First-principles data

1. an As vacancy near the interface of HfO2 on In-terminated InAs(001), 1.9 Å into the InAs from interface 1, the upper cation-terminated (001) face of InAs against HfO2, at a site bonded to 4 In: HISS (remark: one site in one model; a metastable level in HSE06; the same calculation in HSE06 missed its lab check) +3/+2 CTL relative to the InAs VBM 0.47 eV
2. interstitial H near the interface of Al2O3 on In-terminated InAs(001), 7.1 Å into the InAs from interface 1, the upper cation-terminated (001) face of InAs against Al2O3, bonded to 1 As at charge +1, bonded to 1 In at charge -1: TASK (remark: one site in one model; one charge is only metastable; the same calculation in HSE06 missed its lab check) +1/0 CTL relative to the InAs VBM 1.32 eV